Calculations on a near-interfacial C_i defect in the SiO2-on-4H-SiC(11-20) structure (in a-SiO2, 4.6 Å from interface 2, bonded to 1 O + 1 Si for q = +2 and 1 O + 2 Si for q = -2) with TASK (remark: one site in one model; one charge is only metastable; includes a wider rearrangement of the stack; not converged with the cell's size; the same calculation in HSE06 missed its lab check) yield an Et − Ev (0/-1), 4H-SiC of 3.08 eV.